Q: What does DFT-HSE06 give for Ba8P3NBr4 (No. 166)?
A: The calculated band gap with spin-orbit coupling is 1.74 eV.

Q: What does r2SCAN+U give for Ra2YbMoO6 (No. 166)?
A: The calculated band gap with spin-orbit coupling is 0.00 eV.

Q: What does DFT-r2SCAN give for Sc3Mg2Pt3 (No. 193)?
A: The calculated band gap with spin-orbit coupling is 0.00 eV.

Q: What does DFT-r2SCAN give for Hf3IrCu2Al3 (No. 189)?
A: The calculated band gap with spin-orbit coupling is 0.00 eV.